{"formula": "hexagonal Sc1 Si1 Zn1", "sg": "#187", "xc": "PET-OMat-S (machine-learned potential)", "atomic volume [A^3/atom]": 17.0}